First-principles data

## Co2Ni2AgAl5 (P2/m)
PBEsol results
density of states within about 0.2 eV of the Fermi level: 0.516 states/eV per atom

## Cr3C2 (P4/mbm), +1% biaxial strain in the (110) plane
r²SCAN results
strain normal to the (110) plane: -0.856 %

## Zr2Ta2C3 (C2/m)
PBEsol results
density of states within about 0.2 eV of the Fermi level: 0.289 states/eV per atom

## Ni3Au2CuSn2 (Pm), +2.4% strain along the [100] axis, no transverse cell relaxation
PBEsol results
calculated band gap: 0.00 eV